| compound | space group | case | functional | result |
|---|---|---|---|---|
| alpha-aluminium oxide | R$\bar{3}$c, no. 167 | N–Ca defect pair (N$_{O}$–Ca$_{Al}$) | HSE06 | transition level above valence band (0/-1) 2.28 eV; transition level below conduction band (0/-1) 5.82 eV; transition level above valence band (-1/-2) 4.17 eV; transition level below conduction band (-1/-2) 3.93 eV |
| (100)-oriented L21 ScCu$_2$Al surface | - | terminated by a half layer of Cu over ScAl | r2SCAN | tensile surface stress averaged over directions 1.5 N/m |
| (01$\bar{1}$2)-oriented rhombohedral Rb$_4$CdBr$_6$ surface | R$\bar{3}$c, no. 167 | terminated by Br over 2 Rb, from the bulk band edges | r²SCAN+rVV10 | ionization potential 6.84 eV |
| monoclinic Li$_5$ReO$_6$ | C2/m, no. 12 | substitutional N on the O site (N$_{O}$), 4i position, fractional coordinates 0.27, 0, 0.73 | r²SCAN with HSE06 band edges | transition level above valence band (+3/+2) 1.78 eV; transition level below conduction band (+3/+2) 1.82 eV |